{"formula": "gallium sulfide Ga₂S₃", "sg": "No. 167", "lab value": "Ga2S3 (Cc): band gap = 3.2 eV", "xc": "HSE06@PBE", "calculated bandgap [eV]": 1.4}
{"formula": "hafnium zirconium titanium silicide HfZr₂TiSi₄", "sg": "No. 6", "xc": "vdW-DF2", "calculated bandgap [eV]": 0.0}
{"formula": "ordered Cd₀.₅Zn₀.₅O", "sg": "No. 160", "case": "ε_biax = +2% in the (0001) plane, all other strains zero", "xc": "PBEsol0", "calculated bandgap [eV]": 1.9}
{"formula": "NbMo₂S₃Se₃", "case": "two-dimensional crystal, isotropic in-plane strain of +1%", "xc": "PBE", "calculated bandgap [eV]": 0.0}
{"formula": "zinc-blende BeSe", "sg": "No. 216", "case": "ε_[111] = -3.6%, uniaxial", "lab value": "unstrained BeSe (F-43m): band gap = 4.2 eV", "xc": "HSE06", "calculated bandgap [eV]": 3.1}
{"formula": "ordered Hf₀.₇₅Zr₀.₂₅O₂", "sg": "No. 115", "xc": "r2SCAN", "calculated bandgap [eV]": 4.9}
{"formula": "Li3SrAlTe4", "sg": "P-43m", "case": "+2% biaxial strain in the (001) plane", "xc": "HSEsol", "calculated bandgap [eV]": 2.0}
{"formula": "B₅AlN₆", "sg": "No. 146", "case": "ε_[0001] = -1%, uniaxial", "xc": "GFN1-xTB (tight binding)", "calculated bandgap [eV]": 5.3}